According to r2SCAN+rVV10, monoclinic Mo₂SeTa₂Te₇ in #6 ((001) biaxial strain, ε = +2.25%) has a density of states within about 0.4 eV of the Fermi level of 0.431 states/eV per atom, an energy relative to the unstrained cell of 10.32 meV/atom and a mean in-plane stress, positive in tension of 3.020 GPa.